DFT results

Task: estimate the GGA-PBE result for tetragonal Fe2KN2 (I4/mmm, tetragonal).
Answer: magnetization M 0.00 μB per atom

Task: estimate the GGA-PBE result for cubic MoNbTi2 (F-43m, cubic).
Answer: magnetization M 0.24 μB per atom

Q: What does r²SCAN give for TlMgGaO4 (R3m)?
A: The magnetization M is 0.00 μB per atom.

Q: What does r²SCAN give for rhombohedral TcAcO3 (R-3c, rhombohedral)?
A: The magnetization M is 0.40 μB per atom.

Q: What does GGA-PBE give for NaSn2IrS6 (C2/m)?
A: The magnetization M is 0.00 μB per atom.

Q: What does r2SCAN+U give for orthorhombic Fe3Ba4O10 (Cmce, orthorhombic) (remark: the magnetic order is undecided)?
A: The magnetization M is 0.71 μB per atom.

Task: estimate the GGA-PBE result for tetragonal TbSF (P4/nmm, tetragonal) (remark: 4f moments left out).
Answer: magnetization M 0.00 μB per atom

Q: What does r²SCAN give for cubic Cu3Pt4Si (Im-3m, cubic)?
A: The magnetization M is 0.00 μB per atom.

Q: What does r²SCAN give for tetragonal Pd3GdH (P4mm, tetragonal) (remark: the magnetic order is undecided)?
A: The magnetization M is 0.00 μB per atom.

Task: estimate the r²SCAN result for K2AgRhF6 (R3).
Answer: magnetization M 0.00 μB per atom

Q: What does r2SCAN+rVV10 give for monoclinic B14Se5 (Cm, monoclinic)?
A: The magnetization M is 0.00 μB per atom.

Q: What does r²SCAN give for tetragonal CoEuO2 (P4/mmm, tetragonal)?
A: The magnetization M is 1.21 μB per atom.

Task: estimate the r2SCAN+D4 result for paratellurite (TeO2).
Answer: magnetization M 0.00 μB per atom

Q: What does r2SCAN+rVV10 give for triclinic Na2Si5B50O18 (P1, triclinic)?
A: The magnetization M is 0.00 μB per atom.

Q: What does r²SCAN give for SrAs2O6 (P-31m)?
A: The magnetization M is 0.00 μB per atom.

Q: What does r2SCAN+D4 give for ZrCl2 (R-3) (remark: the magnetic order is undecided)?
A: The magnetization M is 0.11 μB per atom.

Task: estimate the GGA-PBE result for Gd3Zn11 (Immm).
Answer: magnetization M 1.56 μB per atom

Task: estimate the r2SCAN+U+rVV10 result for orthorhombic MoCl3 (Fddd, orthorhombic).
Answer: magnetization M 0.00 μB per atom

Task: estimate the r²SCAN result for monoclinic AlPO4 (P21, monoclinic).
Answer: magnetization M 0.00 μB per atom

Q: What does r²SCAN give for half-Heusler SnPtTi (ISPIN = 1)?
A: The magnetization M is 0.00 μB per atom.

Task: estimate the r²SCAN result for CuPt-ordered Ga2AsP (R3m).
Answer: magnetization M 0.00 μB per atom

Task: estimate the r2SCAN+rVV10 result for trigonal AlCsGe3O8 (P-3m1, trigonal).
Answer: magnetization M 0.00 μB per atom

Task: estimate the r2SCAN+U result for KV(SO4)2 (R-3) (remark: the magnetic order is undecided).
Answer: magnetization M 0.17 μB per atom

Q: What does r²SCAN give for Na2Mg2Si2O7 (C2)?
A: The magnetization M is 0.00 μB per atom.

Task: estimate the r²SCAN result for tetragonal BiEuS2F (P4/nmm, tetragonal).
Answer: magnetization M 1.35 μB per atom

Q: What does GGA-PBEsol give for Ho5In3 (Cmmm) (remark: 4f moments left out)?
A: The magnetization M is 0.00 μB per atom.

Q: What does r²SCAN give for trigonal Be2EuSrSi2 (P-3m1, trigonal)?
A: The magnetization M is 1.18 μB per atom.

Task: estimate the GGA-PBE result for cubic Fe2Mg (Fd-3m, cubic).
Answer: magnetization M 1.21 μB per atom

Q: What does r²SCAN give for tetragonal TiYGe (P4/nmm, tetragonal)?
A: The magnetization M is 0.16 μB per atom.

Q: What does r2SCAN+rVV10 give for brownmillerite Fe2Sr2O5 (Ima2, orthorhombic)?
A: The magnetization M is 0.00 μB per atom.

Task: estimate the r²SCAN result for Pt2SnSi (Pmn21).
Answer: magnetization M 0.00 μB per atom

Q: What does HSE06 give for rhombohedral ZnPb2TeO6 (R-3, rhombohedral)?
A: The magnetization M is 0.00 μB per atom.